| Compound | Space group | Functional | Remark | Result | expt. |
|---|---|---|---|---|---|
| orthorhombic Sr5CaSnGeO2 | No. 38 | SevenNet-0 (machine-learned potential) | - | arithmetic mean of the Voigt and Reuss shear moduli 22.48 GPa; Young's modulus (Voigt–Reuss–Hill average) 57.62 GPa; highest Gamma-point phonon wavenumber of the calculated cell 300.1 1/cm; ΔE_mix vs. P4/mmm Sr6SnGeO2 and P4/mmm Ca6SnGeO2 1.112 meV per atom; isotropic Poisson ratio (VRH) 0.281; longitudinal sound speed in the polycrystalline material 4.083 km s⁻¹ | - |
| orthorhombic W2MoSi6 | No. 69 | SevenNet-0 (machine-learned potential) | - | arithmetic mean of the Voigt and Reuss shear moduli 62.45 GPa; Young's modulus (Voigt–Reuss–Hill average) 170.8 GPa; isotropic Poisson ratio (VRH) 0.368; longitudinal sound speed in the polycrystalline material 5.919 km s⁻¹; shear sound speed (polycrystalline) 2.706 km s⁻¹; θD^el 379.7 K | - |
| monoclinic TeSe | No. 5 | MACE-MPA-0+D3(BJ) (machine-learned potential) | doubtful: it relaxed to a cell whose proportions differ from the given one's by over 8% | arithmetic mean of the Voigt and Reuss shear moduli 9.93 GPa; Young's modulus (Voigt–Reuss–Hill average) 26.49 GPa; mixing energy relative to Te and Se in the P3121 structure 0.723 meV per atom; isotropic Poisson ratio (VRH) 0.334; longitudinal sound speed in the polycrystalline material 2.526 km s⁻¹; shear sound speed (polycrystalline) 1.262 km s⁻¹ | - |
| orthorhombic Ga4AlPN4 | No. 44 | SevenNet-0 (machine-learned potential) | - | arithmetic mean of the Voigt and Reuss shear moduli 53.10 GPa; Young's modulus (Voigt–Reuss–Hill average) 138.1 GPa; highest Gamma-point phonon wavenumber of the calculated cell 543.9 1/cm; ΔE_mix vs. Imm2 Ga4AlP5 and Imm2 Ga4AlN5 279.8 meV per atom | - |
| rhombohedral BiSbSeTe2 | No. 160 | PBE+D3(BJ) | - | arithmetic mean of the Voigt and Reuss shear moduli 24.43 GPa; Young's modulus (Voigt–Reuss–Hill average) 60.55 GPa; elastic stiffness coefficient c11 82.58 GPa; elastic stiffness coefficient c12 19.95 GPa; elastic stiffness coefficient c13 26.13 GPa | - |
| cubic Ba2ZrPbO6 | No. 225 | MACE-MPA-0+D3(BJ) (machine-learned potential) | - | arithmetic mean of the Voigt and Reuss shear moduli 69.94 GPa; Young's modulus (Voigt–Reuss–Hill average) 179.0 GPa; elastic stiffness coefficient c11 244.5 GPa; elastic stiffness coefficient c12 80.87 GPa; elastic stiffness coefficient c44 62.99 GPa | - |
| zinc-blende cadmium(II) telluride | - | RPBE | - | arithmetic mean of the Voigt and Reuss shear moduli 12.93 GPa; Young's modulus (Voigt–Reuss–Hill average) 34.02 GPa; elastic stiffness coefficient c11 41.64 GPa; elastic stiffness coefficient c12 25.35 GPa; elastic stiffness coefficient c44 17.62 GPa; isotropic Poisson ratio (VRH) 0.316 | shear modulus = 14.2 GPa, Young's modulus = 38.4 GPa, C11 = 53.3 GPa (zinc blende), C12 = 36.81 GPa (zincblende, 298 K), C44 = 19.94 GPa (zincblende, 298 K), Poisson's ratio = 0.41 (zincblende) |
| In5As2Sb3 | I-4m2 | PET-OMAD-S (machine-learned potential) | - | arithmetic mean of the Voigt and Reuss shear moduli 21.66 GPa; Young's modulus (Voigt–Reuss–Hill average) 56.13 GPa; elastic stiffness coefficient c11 79.51 GPa; elastic stiffness coefficient c12 22.27 GPa; elastic stiffness coefficient c13 36.41 GPa; elastic stiffness coefficient c33 63.25 GPa | - |
| trigonal Cu2InAlO4 | No. 164 | GGA-PBEsol | - | arithmetic mean of the Voigt and Reuss shear moduli 47.89 GPa; Young's modulus (Voigt–Reuss–Hill average) 130.3 GPa; elastic stiffness coefficient c11 204.4 GPa; elastic stiffness coefficient c12 88.97 GPa; elastic stiffness coefficient c13 115.9 GPa | - |
| SrCuFeO3 | Amm2 | MACE-MPA-0 (machine-learned potential) | - | arithmetic mean of the Voigt and Reuss shear moduli 29.88 GPa; Young's modulus (Voigt–Reuss–Hill average) 80.09 GPa | - |
| SnGeS4 | I-4 | PET-OMat-S (machine-learned potential) | - | arithmetic mean of the Voigt and Reuss shear moduli 9.30 GPa; Young's modulus (Voigt–Reuss–Hill average) 22.90 GPa; elastic stiffness coefficient c11 27.62 GPa; elastic stiffness coefficient c12 -0.97 GPa; elastic stiffness coefficient c13 14.41 GPa; elastic stiffness coefficient c33 25.98 GPa | - |
| monoclinic Mg5Cd | No. 12 | PET-OMAD-S (machine-learned potential) | - | arithmetic mean of the Voigt and Reuss shear moduli 18.54 GPa; Young's modulus (Voigt–Reuss–Hill average) 48.00 GPa | - |
| monoclinic SnPt2S3Se3 | No. 8 | MACE-MPA-0+D3(BJ) (machine-learned potential) | - | arithmetic mean of the Voigt and Reuss shear moduli 23.19 GPa; Young's modulus (Voigt–Reuss–Hill average) 60.48 GPa; isotropic Poisson ratio (VRH) 0.304 | - |
| hexagonal HfWN2 | No. 187 | SevenNet-l3i5 (machine-learned potential) | doubtful: it relaxed to a cell whose proportions differ from the given one's by over 8% | arithmetic mean of the Voigt and Reuss shear moduli 80.12 GPa; Young's modulus (Voigt–Reuss–Hill average) 223.8 GPa; elastic stiffness coefficient c11 416.5 GPa; elastic stiffness coefficient c12 285.0 GPa; elastic stiffness coefficient c13 353.4 GPa; elastic stiffness coefficient c33 529.8 GPa | - |
| rhombohedral diindium trioxide | - | GGA-PBE | - | arithmetic mean of the Voigt and Reuss shear moduli 59.29 GPa; Young's modulus (Voigt–Reuss–Hill average) 157.2 GPa; elastic stiffness coefficient c11 257.4 GPa; elastic stiffness coefficient c12 133.0 GPa; elastic stiffness coefficient c13 98.89 GPa; elastic stiffness coefficient c33 198.0 GPa | In2O3 (phase not stated): Young's modulus = 160.03 GPa (film, 298 K, crystallised by plasma bombardment at -800 V bias, on glass, 30 nm indentation depth, nanoindentation) |
| tetragonal CaZnCd2O4 | No. 111 | MACE-MPA-0 (machine-learned potential) | - | arithmetic mean of the Voigt and Reuss shear moduli 20.62 GPa; Young's modulus (Voigt–Reuss–Hill average) 57.43 GPa; highest Gamma-point phonon wavenumber of the calculated cell 452.7 1/cm; ΔE_mix vs. P-43m ZnCd3O4 and P-43m Ca3ZnO4 -16.81 meV per atom; isotropic Poisson ratio (VRH) 0.392; longitudinal sound speed in the polycrystalline material 4.764 km s⁻¹ | - |
| orthorhombic Fe4Pt3Pd | No. 65 | PET-OMat-S (machine-learned potential) | - | arithmetic mean of the Voigt and Reuss shear moduli 85.20 GPa; Young's modulus (Voigt–Reuss–Hill average) 221.4 GPa; isotropic Poisson ratio (VRH) 0.299 | - |
| monoclinic Ta5NbN3 | No. 8 | PET-MAD-S 1.6 (machine-learned potential) | - | arithmetic mean of the Voigt and Reuss shear moduli 110.3 GPa; Young's modulus (Voigt–Reuss–Hill average) 286.9 GPa; highest Gamma-point phonon wavenumber of the calculated cell 594.9 1/cm; ΔE_mix vs. P-31m Nb2N and P-31m Ta2N -6.277 meV per atom | - |
| orthorhombic Ni2GaSb | No. 31 | PET-OMat-S (machine-learned potential) | - | arithmetic mean of the Voigt and Reuss shear moduli 34.04 GPa; Young's modulus (Voigt–Reuss–Hill average) 91.52 GPa | - |
| monoclinic Bi8O8Te3Se | No. 12 | GGA-PBEsol | doubtful | arithmetic mean of the Voigt and Reuss shear moduli 34.11 GPa; Young's modulus (Voigt–Reuss–Hill average) 89.84 GPa; isotropic Poisson ratio (VRH) 0.317; longitudinal sound speed in the polycrystalline material 3.632 km s⁻¹; shear sound speed (polycrystalline) 1.881 km s⁻¹; θD^el 233.0 K | - |
| rhombohedral LaGaO3 | R-3c | GGA-PBE | - | arithmetic mean of the Voigt and Reuss shear moduli 75.33 GPa; Young's modulus (Voigt–Reuss–Hill average) 195.5 GPa; elastic stiffness coefficient c11 278.7 GPa; elastic stiffness coefficient c12 124.8 GPa; elastic stiffness coefficient c13 90.50 GPa; elastic stiffness coefficient c33 279.4 GPa | - |
| orthorhombic HfZr2VN4 | No. 65 | MACE-MPA-0 (machine-learned potential) | - | arithmetic mean of the Voigt and Reuss shear moduli 118.2 GPa; Young's modulus (Voigt–Reuss–Hill average) 301.5 GPa; highest Gamma-point phonon wavenumber of the calculated cell 513.0 1/cm; ΔE_mix vs. Cmmm Hf3VN4 and Cmmm Zr3VN4 4.485 meV per atom; isotropic Poisson ratio (VRH) 0.276; longitudinal sound speed in the polycrystalline material 6.690 km s⁻¹ | - |
| monoclinic MnNiCl2Br2 | No. 12 | rVV10 | - | arithmetic mean of the Voigt and Reuss shear moduli 11.90 GPa; Young's modulus (Voigt–Reuss–Hill average) 31.02 GPa; max. atomic spin moment ms 4.327 μ_B | - |
| SnGe2SiO8 | Pm | r²SCAN | - | arithmetic mean of the Voigt and Reuss shear moduli 143.3 GPa; Young's modulus (Voigt–Reuss–Hill average) 361.9 GPa; isotropic Poisson ratio (VRH) 0.263; longitudinal sound speed in the polycrystalline material 8.563 km s⁻¹; shear sound speed (polycrystalline) 4.858 km s⁻¹; θD^el 757.4 K | - |
| rhombohedral ordered InP0.5Sb0.5 | No. 160 | SevenNet-0 (machine-learned potential) | - | arithmetic mean of the Voigt and Reuss shear moduli 11.82 GPa; Young's modulus (Voigt–Reuss–Hill average) 32.14 GPa; elastic stiffness coefficient c11 54.38 GPa; elastic stiffness coefficient c12 29.15 GPa; elastic stiffness coefficient c13 29.00 GPa; elastic stiffness coefficient c33 62.62 GPa | - |
| BaEu3O4 | Pm-3m | MACE-MPA-0 (machine-learned potential) | - | arithmetic mean of the Voigt and Reuss shear moduli 51.59 GPa; Young's modulus (Voigt–Reuss–Hill average) 126.6 GPa; highest Gamma-point phonon wavenumber of the calculated cell 316.3 1/cm; ΔE_mix vs. Fm-3m EuO and Fm-3m BaO 82.02 meV per atom; isotropic Poisson ratio (VRH) 0.227; longitudinal sound speed in the polycrystalline material 4.400 km s⁻¹ | - |
| cubic ordered InSb0.25As0.75 | No. 215 | PET-OMat-S (machine-learned potential) | - | arithmetic mean of the Voigt and Reuss shear moduli 22.87 GPa; Young's modulus (Voigt–Reuss–Hill average) 58.70 GPa; ΔE_mix vs. F-43m InSb and F-43m InAs 13.88 meV per atom; isotropic Poisson ratio (VRH) 0.283; Vickers hardness (empirical model) 3.454 GPa; longitudinal sound speed in the polycrystalline material 3.764 km s⁻¹ | - |
| trigonal Sr2CaHg3 | No. 164 | MACE-MPA-0 (machine-learned potential) | - | arithmetic mean of the Voigt and Reuss shear moduli 16.01 GPa; Young's modulus (Voigt–Reuss–Hill average) 40.33 GPa; highest Gamma-point phonon wavenumber of the calculated cell 124.0 1/cm; ΔE_mix vs. Pm-3m SrHg and Pm-3m CaHg 10.54 meV per atom; isotropic Poisson ratio (VRH) 0.260; longitudinal sound speed in the polycrystalline material 2.607 km s⁻¹ | - |
| monoclinic GaAl3SbAs3 | No. 6 | GGA-PBEsol | - | arithmetic mean of the Voigt and Reuss shear moduli 35.43 GPa; Young's modulus (Voigt–Reuss–Hill average) 90.05 GPa; highest Gamma-point phonon wavenumber of the calculated cell 362.0 1/cm; ΔE_mix vs. Pm GaAl3Sb4 and Pm GaAl3As4 25.33 meV per atom; isotropic Poisson ratio (VRH) 0.271; Vickers hardness (empirical model) 5.349 GPa | - |
| orthorhombic KRb3Ni2O4 | No. 38 | SevenNet-0+D3(BJ) (machine-learned potential) | - | arithmetic mean of the Voigt and Reuss shear moduli 12.20 GPa; Young's modulus (Voigt–Reuss–Hill average) 31.88 GPa; highest Gamma-point phonon wavenumber of the calculated cell 825.4 1/cm; ΔE_mix vs. I4/mmm Rb2NiO2 and I4/mmm K2NiO2 4.741 meV per atom; isotropic Poisson ratio (VRH) 0.307; longitudinal sound speed in the polycrystalline material 3.472 km s⁻¹ | - |
| SnGe3HfSiN8 | Pm | PET-MAD-S 1.6 (machine-learned potential) | - | arithmetic mean of the Voigt and Reuss shear moduli 47.56 GPa; Young's modulus (Voigt–Reuss–Hill average) 128.1 GPa; highest Gamma-point phonon wavenumber of the calculated cell 980.3 1/cm; ΔE_mix vs. Pm SnGe3Si2N8 and Pm SnGe3Hf2N8 31.39 meV per atom; isotropic Poisson ratio (VRH) 0.346; longitudinal sound speed in the polycrystalline material 5.892 km s⁻¹ | - |
| PbCdTe2 | R3m | MACE-MPA-0+D3(BJ) (machine-learned potential) | doubtful: it relaxed to a cell whose proportions differ from the given one's by over 8% | arithmetic mean of the Voigt and Reuss shear moduli 6.12 GPa; Young's modulus (Voigt–Reuss–Hill average) 16.88 GPa; elastic stiffness coefficient c11 41.20 GPa; elastic stiffness coefficient c12 21.79 GPa; elastic stiffness coefficient c13 12.01 GPa; elastic stiffness coefficient c33 36.59 GPa | - |